TaFe2Ni2Zn (space group P-4m2), (2,2) superlattice
functional: LDA
remark: doubtful
Hill shear modulus: 98.63 GPa
Young's modulus (Voigt–Reuss–Hill average): 261.7 GPa
magnetocrystalline anisotropy energy (positive for an easy axis): 0.015 meV/atom
magnetocrystalline anisotropy constant K (K > 0 for an easy axis): 0.212 MJ/m³
μ_orb of the most magnetic element: 0.029 μB
polycrystalline Poisson's ratio ν (Hill average): 0.327

PtSnO (space group Pca21)
functional: HSE06
enthalpy of formation: -0.69 eV atom⁻¹

LaPdGe2 (space group Cmcm)
functional: GGA-PBEsol
enthalpy of formation: -0.89 eV atom⁻¹

HfZrTiAlN (space group Amm2), 1 + 1 superlattice
functional: PET-OMat-S (machine-learned potential)
atomic volume: 16.2 Å^3/atom